Calculated properties

6-layer MoS2 in the AbA CaC AbA BcB AbA BcB stacking sequence, sites lettered from the bottom, anions in capitals
functional: r²SCAN+rVV10
remark: not checked against measurements
ΔV (electrostatic potential averaged over atomic sites, layer 5 − layer 4, counted from the bottom): 53.6 mV
net electron transfer from layer 4 to the overlying layer 5: -1.79 ×10¹² cm⁻²
ΔV (electrostatic potential averaged over atomic sites, layer 6 − layer 5, counted from the bottom): -61.2 mV
net electron transfer from layer 5 to the overlying layer 6: 1.79 ×10¹² cm⁻²

6-layer stack of BN in Ab Ca Ab Ca Ab Bc stacking, sites lettered from the bottom, anions in capitals
functional: r²SCAN+rVV10
remark: not checked against measurements
ΔV (electrostatic potential averaged over atomic sites, layer 5 − layer 4, counted from the bottom): 118.7 mV
net electron transfer from layer 4 to the overlying layer 5: -3.25 ×10¹² cm⁻²
ΔV (electrostatic potential averaged over atomic sites, layer 6 − layer 5, counted from the bottom): 93.9 mV
net electron transfer from layer 5 to the overlying layer 6: -2.95 ×10¹² cm⁻²